Computed values

hexagonal BaSe3Zr, r2SCAN-optimized geometry by LAK (remark: without dispersion, so weakly bound layers or chains may lie too far apart; its Fermi surface is small, so slight doping could change this greatly; it has a gap, or nearly one, in some functional, so may be no metal) => a-axis ρ₀λ figure of merit in the constant-mean-free-path approximation 2570 ×10⁻¹⁶ Ω m², product of bulk resistivity and electron mean free path for current along c, with constant mean free path 5280 ×10⁻¹⁶ Ω m², constant-mean-free-path ρλ (harmonic mean over the three principal axes) 3110 ×10⁻¹⁶ Ω m²